First-principles data

formula	system	theory	remark	result
clean Mo(110)	reaction aniline → NHPh* + H* (by N-H scission), 1.12 nm² cell	rev-vdW-DF2//r2SCAN+rVV10	r2SCAN+rVV10 missed its lab check on barriers	activation energy E_a referenced to the adsorbed state 0.90 eV; apparent activation energy relative to the separated reactants -2.26 eV
amorphous HfO2 with 6.7 OH/nm²	reaction ZrCp(NMe2)3 → Zr(C5H5)(NMe2)2* + NMe2* (ZrCp(NMe2)3 = (cyclopentadienyl)tris(dimethylamido)zirconium), 1.19 nm² cell	optB88-vdW//r2SCAN+rVV10	r2SCAN+rVV10 missed its lab check on barriers; a lower path may exist; includes a rearrangement of the surface; one patch of a glass that a learned potential made; the saddle may be that of another motion	activation energy E_a referenced to the adsorbed state 1.41 eV
clean Si(001)-(2×1)	reaction GeH4(g) → GeH3* + H* (dissociative adsorption) at the two atoms of one dimer (bare Ge and bare Ge), 2.36 nm² cell	rev-vdW-DF2//r2SCAN+rVV10	r2SCAN+rVV10 missed its lab check on barriers	E_a (relative to the adsorbed state) 0.66 eV; TS energy vs. separated reactants 0.27 eV; activation energy for the back reaction 1.73 eV; overall activation energy, largest rise from any state to a later one 0.66 eV
bare Co(0001)	reaction MoCl5 → MoCl4* + Cl* at a full inhibitor layer of bis(dimethylamino)dimethylsilane (bound by SiMe2(NMe2)2 → SiC6H17N2* + ½ H2; 0.7 per nm²), 1.47 nm² cell	optB88-vdW//r2SCAN+rVV10	not checked against measurements; its electronic state is in doubt; other bonds change too	activation energy E_a referenced to the adsorbed state -0.10 eV
hydrogen-terminated germanium (111) with one Ge-H bond per top-layer atom	etch step (*Ge)SiI3 + I2(g) → *GeI + SiI4(g) (I2 breaking the last Si-Ge back bond), 1.25 nm² cell	HSE06-D3(BJ)//r2SCAN+rVV10	r2SCAN+rVV10 missed its lab check on barriers; a lower path may exist	forward barrier from the adsorbed state 1.81 eV; E_TS (relative to separated reactants) 1.11 eV; reverse barrier from the adsorbed products 2.82 eV; maximum energy increase from any state to any later state along the reaction path, counting desorption 1.81 eV
Si(111) with one H bonded to every outermost Si atom	etch step (*Si)2SiF2 + HF(g) + H2O(g) → (*Si)SiF3 + *SiH + H2O(g) (HF breaking the Si-Si back bond, with H2O as the proton's relay; once the site has reacted with 1 HF), 1.15 nm² cell	ωB97M-V//r2SCAN+rVV10	r2SCAN+rVV10 missed its lab check on barriers; a lower path may exist	activation energy E_a, referenced to the adsorbed state 1.61 eV; E_TS relative to the separated reactants 0.91 eV; reverse barrier from the adsorbed products 2.44 eV
Ge(001) surface with a 2×1 surface unit cell and Cl termination	reaction H2(g) + Cl* → H* + HCl(g) (exchange with a surface group; the two bonds swap partners) at a surface Sn atom next to Ge, 2.56 nm² cell	HSE06-D3(BJ)//r2SCAN+rVV10	not checked against measurements	E_a (relative to the adsorbed state) 1.71 eV; TS energy vs. separated reactants 1.65 eV; reverse barrier from the adsorbed products 1.20 eV; energetic span δE, max(E_j − E_i) with state j after state i, desorption included 1.71 eV
methylated amorphous SiO2 (a model of SiOCH), with 2.8 Si-CH3 and 1.4 OH per nm², carrying the product of O-H* + Ru(C6H6)(chd) → O-Ru(C6H6)(chd·H)*	reaction Ru(C6H6)(chd·H)* + H2 → RuH(C6H6)(chd·H)* + H* (with that H on an atom that held the fragment), 1.45 nm² cell	rev-vdW-DF2//r2SCAN+rVV10	not checked against measurements; a lower path may exist; one patch of a glass that a learned potential made; the slab may have a lower form	activation energy E_a referenced to the adsorbed state 1.26 eV; apparent activation energy relative to the separated reactants 1.18 eV
otherwise clean mixed-dimer InP(001)-(2×4) surface	reaction C2H5* → H* + C2H4(g) (β-hydride elimination; the group's β H atom goes to a surface P atom that is bonded to its site) at the two atoms of one dimer (In-C2H5 and bare P), 2.77 nm² cell	r2SCAN+rVV10	not checked against measurements	barrier height 0.96 eV; reverse barrier from the adsorbed products 0.35 eV
hydrogenated amorphous Si network (H12Si108) in which 10% of the atoms are H	reaction Si-H + H2 → Si-H + H2 of one molecule with one Si-H bond, at one 1.5 Å bond picked for a low product, with the attacked Si bonded to 1 H and 3 Si, and the leaving H to 1 Si	PBE0-D3(BJ) on r2SCAN+rVV10 geometries	barely checked against measurements; a learned potential made the glass; other bonds change too; probably about 0.2 eV too low, to judge by coupled cluster on molecules	transition-state energy above the molecule's lowest state beside the bond 2.53 eV
β-Si3N4(0001) surface with 6.0 NH2/nm² and 6.0 NH/nm²	reaction Hf-N-H* + AlCl3 → Hf-N-AlCl2* + HCl (next cycle's ligand exchange; following N-H* + HfCl4 → N-HfCl3* + HCl and then N-HfCl3* + NH3 → N-HfCl2(NH2)* + HCl and then N-HfCl2(NH2)* + NH3 → N-HfCl(NH2)2* + HCl and then N-HfCl(NH2)2* + NH3 → N-Hf(NH2)3* + HCl; the grafted Hf is bonded to one N and two NH2 of the surface), 1.50 nm² cell	RPBE//r2SCAN+rVV10	r2SCAN+rVV10 missed its lab check on barriers; the saddle may be that of another motion	E_a (relative to the adsorbed state) 0.91 eV; TS energy vs. separated reactants -1.02 eV; reverse barrier relative to an intermediate state 0.56 eV; energetic span δE, max(E_j − E_i) with state j after state i, desorption included 0.99 eV
amorphous Al2O3 with 7.2 OH/nm²	reaction WCl5 → WCl4* + Cl*, 1.11 nm² cell	HSE06-D3(BJ)//r2SCAN+rVV10	r2SCAN+rVV10 missed its lab check on barriers; a higher saddle may lie on the way; an unconfirmed saddle; includes a surface proton's move; one patch of a glass that a learned potential made; other bonds change too; the adsorbed molecule has a nearly broken bond; the slab has a lower form	activation energy E_a referenced to the adsorbed state 0.38 eV
GaN(0001) with 3/4 ML OH and 1/4 ML H2O on the top-layer Ga atoms	reaction O-H* + SiMe3(NMe2) → O-SiMe3* + HNMe2 (SiMe3(NMe2) = (dimethylamino)trimethylsilane), 1.05 nm² cell	r2SCAN+rVV10	this method missed its lab check on barriers; the polar slab has an unscreened field; the saddle may be that of another motion; the slab has a lower form	activation energy E_a referenced to the adsorbed state 1.27 eV; apparent activation energy relative to the separated reactants 0.60 eV
clean Cu(111)	reaction SiMe3(NEt2) → C7H18NSi* + H* (by C-H scission; SiMe3(NEt2) = (diethylamino)trimethylsilane), 0.88 nm² cell	rev-vdW-DF2//r2SCAN+rVV10	r2SCAN+rVV10 missed its lab check on barriers	activation energy E_a referenced to the adsorbed state 0.66 eV; apparent activation energy relative to the separated reactants -0.01 eV
clean TiN (100) facet	reaction Ru(PhEt)(Et-chd) → Ru(PhEt)* + Et-chd* (Ru(PhEt)(Et-chd) = (1-ethyl-1,4-cyclohexadiene)(ethylbenzene)ruthenium) at a full inhibitor layer of ethanol (bound by EtOH → C2H5O* + ½ H2; 6.7 per nm²), 1.78 nm² cell	rev-vdW-DF2//r2SCAN+rVV10	not checked against measurements; a surface atom is drawn up, over an unknown barrier; from a constrained structure, not a true saddle; its electronic state is in doubt	activation energy E_a referenced to the adsorbed state 6.92 eV
otherwise H-passivated 4H-SiC(000-1)	reaction BH2* → BH* + H* (decomposition of an adsorbed fragment; the group's H moves to a surface C atom that is two bonds from its site) at two neighbouring top atoms (C-BH2 and bare C), 0.98 nm² cell	ωB97M-V//r2SCAN+rVV10	r2SCAN+rVV10 missed its lab check on barriers	barrier height 1.28 eV; activation energy for the back reaction 1.30 eV
amorphous TiO2 with 4.1 OH per nm²	reaction O-H* + Mo(NtBu)2(NMe2)2 → O-Mo(NtBu)(NHtBu)(NMe2)2* (Mo(NtBu)2(NMe2)2 = bis(tert-butylimido)bis(dimethylamido)molybdenum), 1.46 nm² cell	HSE06-D3(BJ)//r2SCAN+rVV10	r2SCAN+rVV10 missed its lab check on barriers; one patch of a glass that a learned potential made	activation energy E_a referenced to the adsorbed state 0.29 eV; apparent activation energy relative to the separated reactants -1.53 eV
clean W(110)	reaction AlMe2(OiPr) → AlMe(OiPr)* + Me* (AlMe2(OiPr) = isopropoxodimethylaluminium), 1.13 nm² cell	r2SCAN+rVV10	this method missed its lab check on barriers; an unconfirmed saddle	activation energy E_a referenced to the adsorbed state 0.02 eV; apparent activation energy relative to the separated reactants -2.98 eV